Simulation summary

At the r2SCAN+rVV10 level, tetragonal GaAuLi₄ (space group I4/mcm) (spin-restricted) shows an average volume per atom of 17.8 Å³/atom.

At the GGA-PBE level, La3Pd4Zn4 (space group Immm) shows an average volume per atom of 20.9 Å³/atom.